1. migration of In along a Σ3 [11̄0](111) symmetric tilt grain boundary in fcc-Cu: GGA-PBEsol (remark: the same calculation in r2SCAN missed its lab check) migration barrier of the pair of substitutional In and a vacancy on Cu sites (along [1-10]) 0.82 eV, migration barrier of the pair of substitutional In and a vacancy on Cu sites (along [11-2]) 0.82 eV